DFT results

At the GGA-PBEsol level, a neutral Zr-on-As antisite in ZrIrAs (Imm2) (24-atom cell, from the pure elements) shows a formation energy of 1.09 eV.